First-principles data

[DFT (r2SCAN)] Ti5Au2Al (I4/mmm), (100) face, film 4.0 angstroms in thickness: density of states within about 0.2 eV of the Fermi level = 1.419 states/eV per atom
[HSEsol] Pd3Sn (I4/mmm), (100) face, film 4.1 angstroms in thickness: density of states within about 0.2 eV of the Fermi level = 0.335 states/eV per atom
[AM05] NiIn2 (Fddd), (100) face, film 7.9 angstroms in thickness: density of states within about 0.2 eV of the Fermi level = 0.518 states/eV per atom
[DFT-LDA] Cu8Al, (100) slab, ~8 Å thick ({110} of the parent cubic lattice), outermost Cu replaced by Ag (remark: doubtful): density of states within about 0.2 eV of the Fermi level = 0.293 states/eV per atom
[HSEsol] Au3Cu7 (C2/m): density of states within about 0.2 eV of the Fermi level = 0.222 states/eV per atom
[r2SCAN+D3(BJ)] W2ReS6 (Cm): density of states within about 0.2 eV of the Fermi level = 0.500 states/eV per atom
[hybrid DFT (HSE06)] FePt3Ga (C2/c), (100) face, film 8.7 angstroms in thickness: density of states within about 0.2 eV of the Fermi level = 0.358 states/eV per atom, spin polarisation near the Fermi level = -11.00 %, largest spin moment on one atom = 3.749 μB
[r2SCAN+SOC] bcc Ta, (001) face, film 4.9 angstroms in thickness: density of states within about 0.2 eV of the Fermi level = 0.793 states/eV per atom
[DFT (r2SCAN)] TaPtS2Se2 (Cm): density of states within about 0.2 eV of the Fermi level = 0.555 states/eV per atom
[DFT (PBEsol)] Ta2Ni2GeSi (Pmc2_1), (110) face, film 9.8 angstroms in thickness: density of states within about 0.2 eV of the Fermi level = 0.833 states/eV per atom
[DFT-LDA] Ru4Co, (0001) film, about 11 Å thick ({111} on the underlying cubic axes): density of states within about 0.2 eV of the Fermi level = 1.408 states/eV per atom, spin polarisation near the Fermi level = -1.39 %, largest spin moment on one atom = 0.775 μB
[hybrid DFT (HSE06)] TaSn (P2_13), (001) face, film 8.1 angstroms in thickness: density of states within about 0.2 eV of the Fermi level = 0.380 states/eV per atom
[r2SCAN+SOC] WRh2Cu (I4/mmm), (100) surface, 5.8 Å film: density of states within about 0.2 eV of the Fermi level = 0.983 states/eV per atom
[DFT (r2SCAN)] Cu2In2Sb (C2/m), (110) surface, 10.5 Å film: density of states within about 0.2 eV of the Fermi level = 0.294 states/eV per atom
[DFT-LDA] WPt2 (Immm), (010) face, film 7.9 angstroms in thickness: density of states within about 0.2 eV of the Fermi level = 0.952 states/eV per atom
[DFT (PBEsol)] VAl12 (Im-3), (001) surface, 7.5 Å film (remark: doubtful): density of states within about 0.2 eV of the Fermi level = 0.486 states/eV per atom